Computed values

rMS-RPBEl predicts that a (10$\bar{1}$0)-oriented YZrP$_{2}$ surface (space group R$\bar{3}$m, rhombohedral) (t$_{film}$ = 8.8 Å) has a vacuum work function of 3.63 eV.

PBEsol gives Ba$_{5}$Mg$_{4}$Ga (space group P4/mmm, tetragonal) a lowest ω$_{opt}$(Γ) (< 0 if imaginary) of 33.23 cm-1.

PBEsol+D3 predicts that germanium incorporated on the carbon sublattice (site 1 of 4) in ordered Sn$_{0.125}$Si$_{0.875}$C (space group C2, monoclinic) (1 in every 24 substituted) (remark: doubtful: it includes the strain energy of another functional's geometry) has an energy of substitution of 3.34 eV.

HISS predicts that YPt$_{4}$Ge (space group Pmma, orthorhombic) has a calculated band gap of 0.00 eV.

r2SCAN predicts that Mn4ZnGa19 (space group Cm) has an average DOS within approximately ±0.4 eV of the Fermi level of 0.446 states/eV per atom, a spin polarisation near the Fermi level of -42.90 % and a largest single-site spin moment (m$_{max}$) of 2.970 μ_B.

PBEsol predicts that neutral hydrogen in an interstitial position in VMo$_{3}$N$_{4}$ (space group P$\bar{6}$m2, hexagonal) (32 atoms per supercell) has an average DOS within approximately ±0.4 eV of the Fermi level of 0.375 states/eV per atom.

HSE06 gives germanium incorporated on the tin sublattice in Pd$_{5}$SnP (space group P4/mmm, tetragonal) (1 in every 4 substituted) an average DOS within approximately ±0.4 eV of the Fermi level of 0.318 states/eV per atom.

HSE06 gives AlBiS$_{2}$ (space group P2/c, monoclinic) (remark: doubtful: it includes the strain energy of another functional's geometry) an E$_{form}$ of -0.84 eV per atom.

rev-vdW-DF2 gives the neutral lead vacancy (site 2 of 4) in Pb$_{7}$STe$_{6}$ (space group P$\bar{1}$, triclinic) (28-atom supercell, elemental reference states) (remark: doubtful: it includes the strain energy of another functional's geometry) a defect formation enthalpy ΔH$_{f}$ of 2.10 eV.

LDA gives SnPtTe2S2 (space group P-1) an E$_{form}$ of -0.37 eV per atom.

r2SCAN gives PdSe (palladium(II) selenide) (space group P4$_{2}$/m, tetragonal) an a of 6.790 angstrom, a lattice constant c of 6.960 angstrom, a ρ of 7.676 g/cm^3, a mean nearest-neighbour (NN) spacing of 2.452 angstrom and an average distance from Se to its 4 nearest neighbors of 2.464 angstrom. In the lab, it shows a = 6.72, c = 6.9 Å (tetragonal) and a density of 7.8 g/cm³.

PBEsol gives SrAu$_{2}$AgAl$_{2}$ (space group P$\bar{3}$m1, trigonal) a bulk modulus B$_{0}$ of 75 GPa.

r2SCAN gives the neutral rhodium vacancy (site 2 of 3) in Rh$_{3}$Cu (space group C2/m, monoclinic) (32-atom cell, Cu-rich growth conditions) a defect formation enthalpy ΔH$_{f}$ of 1.53 eV.

r2SCAN+SOC gives a (110)-oriented ScTi$_{4}$Ir$_{5}$ surface (space group P4/mmm, tetragonal) (t$_{film}$ = 8.3 Å) (remark: doubtful) an average DOS within approximately ±0.2 eV of the Fermi level of 0.645 states/eV per atom.

rev-vdW-DF2 predicts that a neutral H interstitial in CaInAlS4 (space group Cmcm) (28-atom cell, from the pure elements) (remark: doubtful: it includes the strain energy of another functional's geometry) has a defect formation enthalpy ΔH$_{f}$ of 0.96 eV.

r2SCAN gives Cu$_{6}$CrO$_{8}$ (space group Fm$\bar{3}$m, cubic) (remark: doubtful: the cells may be in different spin or electronic states, so their differences needn't come from the stated change) an average DOS within approximately ±0.4 eV of the Fermi level of 0.379 states/eV per atom, a spin polarisation near the Fermi level of 1.21 % and a largest single-site spin moment (m$_{max}$) of 2.488 μ_B.